Calculated properties

PbZrP2O8 (space group C2/m, no. 12), using the BaZrP2O8 cell parameters by HSE (remark: doubtful) => electron effective mass 1.17 m₀
GaSeBr7 (space group Pc) by r2SCAN+D3(BJ) => electron effective mass 1.68 m₀
BaCaHgP2 (space group P1, no. 1), P1 ordering, 64% unlike pairs by EV93 => electron effective mass 0.25 m₀
C2H7N3S2 (space group P-1, no. 2), under 3 GPa by r2SCAN+D3(BJ) (remark: doubtful: the cell may not be fully relaxed) => electron effective mass 1.56 m₀
C5BCl2MnO5 (space group Fdd2, no. 43) by r2SCAN+rVV10 => electron effective mass 2.27 m₀
ilmenite-type zinc metatitanate, uniaxial strain ∥ [0001]: -0.5% by DFT-LDA => electron effective mass 3.19 m₀
Si2HCl5 (space group P2_1/c, no. 14), under 1 GPa by rVV10 (remark: doubtful) => electron effective mass 2.00 m₀
In2SnGeO7 (space group Cm, no. 8) by r²SCAN => electron effective mass 0.25 m₀
MgSc2SiSe6 (space group R-3) by GGA-PBEsol => electron effective mass 0.85 m₀
CaAgTeF (space group P4/nmm), -1% uniaxial strain along [001] by HSE => electron effective mass 0.24 m₀
AgSi2AsP2 (space group Cc, no. 9) by GGA-PBEsol => electron effective mass 0.26 m₀
AgCd2GaS4 (space group Pmn21), -1.5% biaxial strain in the (001) plane by PBEsol+D3(BJ) => electron effective mass 0.13 m₀